## orthorhombic NiCuAl (space group Imma)
PBEsol results
density of states within about 0.2 eV of the Fermi level: 0.482 states/eV per atom